Calculated properties

- hydroxylated α-Al₂O₃ substrate, (0001) face, bridging OH site density 15.3 nm⁻², reaction O-H* + ZrCl4 → O-ZrCl3* + HCl (first ligand exchange), A = 1.37 nm² per surface cell: r2SCAN+rVV10 (remark: other bonds change too) zero-point correction to the reaction energy (from the separated reactants to the separated products) -0.14 eV
- amorphous Si₂N₂O with NH₂, OH and NH surface densities of 1.7, 3.4 and 3.4 nm⁻², respectively, etch step (*NH)2(*O)Si(OH) + HCl(g) → (*NH)(*O)SiCl(OH) + *NH2 (HCl breaking the Si-N back bond), Si center, neighbors before reaction O (1.62 Å), O (1.66 Å), N (1.70 Å) and N (1.73 Å), scission of the 1.73 Å bond, 1.18 nm² cell: r2SCAN+rVV10 (remark: its edge-sharing tetrahedra may be unusually reactive; one patch of a glass that a learned potential made; one site of one small amorphous model; the surface is metastable, as it has a lower form) zero-point correction to the reaction energy (from the separated reactants to the product) 0.15 eV